When Ag₂H₆P₂IBr (space group Pm) is calculated with r2SCAN meta-GGA, the lowest optical phonon at the zone centre (negative if imaginary) is 20.20 cm⁻¹, the mean electronic relative permittivity is 3.771 and the long-wavelength refractive index (mean over directions) is 1.942.
We ran DFT (PBEsol) on MgCuNi₂C (space group P4/mmm) and found that its lowest optical phonon at the zone centre (negative if imaginary) is 121.5 cm⁻¹.